Calculated properties

bare W(110), trichloro(cyclopentadienyl)hafnium adsorbed on a full inhibitor layer of acetic acid (bound by AcOH → C2H3O2* + ½ H2; 7.4 per nm²), less one molecule per cell,, 1.48 nm² cell, gas at 10 Pa / transition-state theory on rev-vdW-DF2//r2SCAN+rVV10 (remark: not checked against measurements; a better pose may have been missed; with estimated vibrations) / log10(θ) at adsorption-desorption equilibrium for the intact molecule, 250 °C, reactions ignored: -11.4